Formula & System & Functional & Remark & Result \\
\hline
*CH3O → *CH3 + *O on t-MoSi2(112) (tetragonal phase, Si-terminated) & - & rev-vdW-DF2 & not checked against measurements & reaction energy (each species adsorbed separately) -0.94 eV \\
hfac* + CH3OH* → Hhfac* + CH3O* on Rh(111) & Hhfac: hexafluoroacetylacetone (enol), hfac: hexafluoroacetylacetonate & RPBE//rev-vdW-DF2 & not checked against measurements & reaction energy (each species adsorbed separately) 0.05 eV \\
cyclo[CH(CH3)CH2CH2CH2CH2]* → cyclo[C(CH3)CH2CH2CH2CH2]* + H* on Ir(111) & - & r2SCAN+rVV10//rev-vdW-DF2 & not checked against measurements & reaction energy (each species adsorbed separately) -0.11 eV \\
hydroxylated m-ZrO2(-111) with 4.5 bridging OH/nm² & reaction [C4H11O3P]* + Ru(tmm)(CO)3 → [C4H11O3P]Ru(tmm)(CO)2* + CO (Ru(tmm)(CO)3 = tricarbonyl(trimethylenemethane)ruthenium) at a full inhibitor layer of butylphosphonic acid (bound by BuPO3H2 + OH* → PC4H10O3* + H2O; 4.5 per nm²), less one molecule per cell,, 1.33 nm² of surface per supercell & HSE06-D3(BJ)//r2SCAN+rVV10 & not checked against measurements; the reference layer relaxed to a lower form & reaction energy (from the separated reactants to the adsorbed products) 1.43 eV; reaction energy (from the separated reactants to the separated products) 1.68 eV \\
fluorinated monoclinic HfO2(-111), with 18.3 F per nm² & ligand transfer F* + Si(CH3)4 → CH3* + SiF(CH3)3, which hands CH3 to a top Hf atom (originally bonded to 5 F and 3 O), 1.31 nm² cell & RPBE//r2SCAN+rVV10 & not checked against measurements; other bonds change too; the product has a lower form; the starting site has a lower form; the surface is metastable, as it has a lower form & reaction energy (from the separated reactants to the separated products) 1.64 eV; desorption energy of the gaseous product -0.51 eV \\
clean W(110) & reaction OctSH → C8H17S* + H* (by C-H scission; OctSH = 1-octanethiol), 1.48 nm² of surface per supercell & RPBE//r2SCAN+rVV10 & not checked against measurements & reaction energy (from the separated reactants to the adsorbed products) -0.28 eV \\
bare Mo(110) & reaction WCl4* → WCl3* + Cl* (further dissociation; following WCl5 → WCl4* + Cl*; the grafted W is bonded to four Mo of the surface), 1.12 nm² cell & rev-vdW-DF2//r2SCAN+rVV10 & not checked against measurements & reaction energy (to the product, at the best site found) 0.00 eV \\
the reaction CoH(PF3)3* → Co(PF3)3* + H* on Co/Si-terminated CoSi(100) & - & rev-vdW-DF2 & this method puts whole depositions too far uphill & reaction energy (each species adsorbed separately) 0.01 eV \\